First-principles data

Q: What does DFT-r2SCAN give for Sn6CuCa2 (space group Amm2, No. 38)?
A: The mean atoms-in-molecules (AIM) basin volume for Ca is 15.2 Å³, the mean atoms-in-molecules (AIM) basin volume for Cu is 18.3 Å³ and the mean atoms-in-molecules (AIM) basin volume for Sn is 31.5 Å³.

Task: estimate the r2SCAN+rVV10 result for C14H12Cl2Te2 (space group C2/c, No. 15).
Answer: mean atoms-in-molecules (AIM) basin volume for C 10.3 Å³, mean atoms-in-molecules (AIM) basin volume for H 6.4 Å³, mean atoms-in-molecules (AIM) basin volume for Te 39.1 Å³ and mean atoms-in-molecules (AIM) basin volume for Cl 31.4 Å³

Q: What does DFT-r2SCAN give for PtIr2Fe3 (space group P4/mmm, No. 123)?
A: The mean atoms-in-molecules (AIM) basin volume for Fe is 9.6 Å³, the mean atoms-in-molecules (AIM) basin volume for Ir is 17.2 Å³ and the mean atoms-in-molecules (AIM) basin volume for Pt is 18.0 Å³.

Task: estimate the r2SCAN+rVV10 result for BaIn2SnBr6 (space group R3).
Answer: mean atoms-in-molecules (AIM) basin volume for Ba 28.8 Å³, mean atoms-in-molecules (AIM) basin volume for In 32.0 Å³, mean atoms-in-molecules (AIM) basin volume for Sn 26.2 Å³ and mean atoms-in-molecules (AIM) basin volume for Br 37.9 Å³

Q: What does DFT-r2SCAN give for Al2Ir2CoFeHf2 (space group P-4m2, No. 115)?
A: The mean atoms-in-molecules (AIM) basin volume for Hf is 11.8 Å³, the mean atoms-in-molecules (AIM) basin volume for Fe is 14.6 Å³, the mean atoms-in-molecules (AIM) basin volume for Co is 14.5 Å³, the mean atoms-in-molecules (AIM) basin volume for Ir is 25.9 Å³ and the mean atoms-in-molecules (AIM) basin volume for Al is 6.3 Å³.

Q: What does DFT-r2SCAN give for Eu4Ge4O11 (space group Cmm2)?
A: The mean atoms-in-molecules (AIM) basin volume for Eu is 16.1 Å³, the mean atoms-in-molecules (AIM) basin volume for Ge is 9.0 Å³ and the mean atoms-in-molecules (AIM) basin volume for O is 11.7 Å³.

Task: estimate the DFT-r2SCAN result for CaNi4SbP2 (space group P4/mmm).
Answer: mean atoms-in-molecules (AIM) basin volume for Ca 11.9 Å³, mean atoms-in-molecules (AIM) basin volume for Ni 13.0 Å³, mean atoms-in-molecules (AIM) basin volume for Sb 20.5 Å³ and mean atoms-in-molecules (AIM) basin volume for P 17.2 Å³

Q: What does DFT-r2SCAN give for CrAl2 (space group Pnma)?
A: The mean atoms-in-molecules (AIM) basin volume for Cr is 15.2 Å³ and the mean atoms-in-molecules (AIM) basin volume for Al is 14.5 Å³.

Q: What does DFT-r2SCAN give for MnCrV6 (space group Amm2, No. 38)?
A: The mean atoms-in-molecules (AIM) basin volume for V is 12.3 Å³, the mean atoms-in-molecules (AIM) basin volume for Cr is 14.5 Å³ and the mean atoms-in-molecules (AIM) basin volume for Mn is 15.6 Å³.

Task: estimate the r2SCAN+rVV10 result for CsGd2Ag3Te5 (space group Cmcm).
Answer: mean atoms-in-molecules (AIM) basin volume for Cs 36.9 Å³, mean atoms-in-molecules (AIM) basin volume for Ag 23.0 Å³, mean atoms-in-molecules (AIM) basin volume for Gd 18.8 Å³ and mean atoms-in-molecules (AIM) basin volume for Te 39.9 Å³

Task: estimate the DFT-r2SCAN result for LiNbO3 (space group P4mm).
Answer: mean atoms-in-molecules (AIM) basin volume for Li 3.7 Å³, mean atoms-in-molecules (AIM) basin volume for Nb 9.3 Å³ and mean atoms-in-molecules (AIM) basin volume for O 16.3 Å³

Task: estimate the DFT-r2SCAN result for LuNaS2 (space group R-3m, No. 166).
Answer: mean atoms-in-molecules (AIM) basin volume for Na 9.2 Å³, mean atoms-in-molecules (AIM) basin volume for Lu 13.7 Å³ and mean atoms-in-molecules (AIM) basin volume for S 31.8 Å³

Task: estimate the r2SCAN+U result for Ta2CuO6 (space group Immm, No. 71).
Answer: mean atoms-in-molecules (AIM) basin volume for Cu 9.5 Å³, mean atoms-in-molecules (AIM) basin volume for Ta 9.0 Å³ and mean atoms-in-molecules (AIM) basin volume for O 13.1 Å³

Q: What does DFT-r2SCAN give for In2Rh4Mg2B (space group I4/mmm, No. 139)?
A: The mean atoms-in-molecules (AIM) basin volume for Mg is 5.3 Å³, the mean atoms-in-molecules (AIM) basin volume for Rh is 20.3 Å³, the mean atoms-in-molecules (AIM) basin volume for In is 17.8 Å³ and the mean atoms-in-molecules (AIM) basin volume for B is 8.5 Å³.

Q: What does DFT-r2SCAN give for Bi2ZnTi9 (space group P4/mmm, No. 123)?
A: The mean atoms-in-molecules (AIM) basin volume for Ti is 14.9 Å³, the mean atoms-in-molecules (AIM) basin volume for Zn is 21.8 Å³ and the mean atoms-in-molecules (AIM) basin volume for Bi is 29.9 Å³.

Task: estimate the r2SCAN+rVV10 result for Bi2KCl8 (space group Cmmm, No. 65).
Answer: mean atoms-in-molecules (AIM) basin volume for K 23.6 Å³, mean atoms-in-molecules (AIM) basin volume for Bi 19.0 Å³ and mean atoms-in-molecules (AIM) basin volume for Cl 29.4 Å³

Task: estimate the DFT-r2SCAN result for CuHf2Si4 (space group Cmcm, No. 63).
Answer: mean atoms-in-molecules (AIM) basin volume for Hf 13.4 Å³, mean atoms-in-molecules (AIM) basin volume for Cu 12.2 Å³ and mean atoms-in-molecules (AIM) basin volume for Si 17.4 Å³

Task: estimate the DFT-r2SCAN result for RbLiHgF6 (space group P312).
Answer: mean atoms-in-molecules (AIM) basin volume for Rb 26.9 Å³, mean atoms-in-molecules (AIM) basin volume for Li 3.0 Å³, mean atoms-in-molecules (AIM) basin volume for Hg 14.3 Å³ and mean atoms-in-molecules (AIM) basin volume for F 16.5 Å³

Task: estimate the DFT-r2SCAN result for Zn15Cu2Ba2 (space group R-3m, No. 166).
Answer: mean atoms-in-molecules (AIM) basin volume for Ba 25.0 Å³, mean atoms-in-molecules (AIM) basin volume for Cu 15.0 Å³ and mean atoms-in-molecules (AIM) basin volume for Zn 16.5 Å³

Task: estimate the r2SCAN+rVV10 result for C10H13NO3 (space group P-1).
Answer: mean atoms-in-molecules (AIM) basin volume for C 8.6 Å³, mean atoms-in-molecules (AIM) basin volume for H 6.3 Å³, mean atoms-in-molecules (AIM) basin volume for O 16.3 Å³ and mean atoms-in-molecules (AIM) basin volume for N 13.0 Å³

Q: What does DFT-r2SCAN give for Zn3Cu2Ca2 (space group C2/m, No. 12)?
A: The mean atoms-in-molecules (AIM) basin volume for Ca is 15.0 Å³, the mean atoms-in-molecules (AIM) basin volume for Cu is 19.9 Å³ and the mean atoms-in-molecules (AIM) basin volume for Zn is 20.7 Å³.

Task: estimate the DFT-r2SCAN result for La2Au6Al3 (space group R-3c).
Answer: mean atoms-in-molecules (AIM) basin volume for La 21.4 Å³, mean atoms-in-molecules (AIM) basin volume for Au 25.6 Å³ and mean atoms-in-molecules (AIM) basin volume for Al 8.6 Å³

Q: What does DFT-r2SCAN give for Rh6MgGeAs3 (space group P-6m2, No. 187)?
A: The mean atoms-in-molecules (AIM) basin volume for Mg is 6.3 Å³, the mean atoms-in-molecules (AIM) basin volume for Rh is 16.5 Å³, the mean atoms-in-molecules (AIM) basin volume for Ge is 11.8 Å³ and the mean atoms-in-molecules (AIM) basin volume for As is 16.3 Å³.

Task: estimate the DFT-r2SCAN result for PdGe4 (space group Ccce, No. 68).
Answer: mean atoms-in-molecules (AIM) basin volume for Pd 17.7 Å³ and mean atoms-in-molecules (AIM) basin volume for Ge 17.9 Å³

Q: What does DFT-r2SCAN give for AgCoSrP (space group P4/nmm, No. 129)?
A: The mean atoms-in-molecules (AIM) basin volume for Sr is 19.7 Å³, the mean atoms-in-molecules (AIM) basin volume for Co is 11.8 Å³, the mean atoms-in-molecules (AIM) basin volume for Ag is 26.6 Å³ and the mean atoms-in-molecules (AIM) basin volume for P is 22.4 Å³.

Q: What does r2SCAN+rVV10 give for gibbsite Al(OH)3 (space group P21/c)?
A: The mean atoms-in-molecules (AIM) basin volume for Al is 3.2 Å³, the mean atoms-in-molecules (AIM) basin volume for O is 14.3 Å³ and the mean atoms-in-molecules (AIM) basin volume for H is 1.9 Å³.

Task: estimate the DFT-r2SCAN result for PtIr3B3 (space group R-3, No. 148).
Answer: mean atoms-in-molecules (AIM) basin volume for Ir 17.1 Å³, mean atoms-in-molecules (AIM) basin volume for Pt 15.9 Å³ and mean atoms-in-molecules (AIM) basin volume for B 6.5 Å³

Task: estimate the DFT-r2SCAN result for Zn3Cu2La (space group P6/mmm, No. 191).
Answer: mean atoms-in-molecules (AIM) basin volume for La 21.9 Å³, mean atoms-in-molecules (AIM) basin volume for Cu 15.2 Å³ and mean atoms-in-molecules (AIM) basin volume for Zn 16.2 Å³

Task: estimate the r2SCAN+U result for PaFeBiO5 (space group C2/c, No. 15).
Answer: mean atoms-in-molecules (AIM) basin volume for Bi 18.2 Å³, mean atoms-in-molecules (AIM) basin volume for Fe 12.3 Å³, mean atoms-in-molecules (AIM) basin volume for Pa 15.8 Å³ and mean atoms-in-molecules (AIM) basin volume for O 14.2 Å³

Task: estimate the DFT-r2SCAN result for Ag6HfF12 (space group R-3).
Answer: mean atoms-in-molecules (AIM) basin volume for Ag 18.4 Å³, mean atoms-in-molecules (AIM) basin volume for Hf 9.7 Å³ and mean atoms-in-molecules (AIM) basin volume for F 14.1 Å³

Q: What does DFT-r2SCAN give for ScAu4Zn3 (space group P4/mmm)?
A: The mean atoms-in-molecules (AIM) basin volume for Sc is 10.1 Å³, the mean atoms-in-molecules (AIM) basin volume for Au is 21.6 Å³ and the mean atoms-in-molecules (AIM) basin volume for Zn is 12.1 Å³.

Task: estimate the DFT-r2SCAN result for Ni15ZnSi4 (space group P4/mmm).
Answer: mean atoms-in-molecules (AIM) basin volume for Ni 10.5 Å³, mean atoms-in-molecules (AIM) basin volume for Zn 10.3 Å³ and mean atoms-in-molecules (AIM) basin volume for Si 10.7 Å³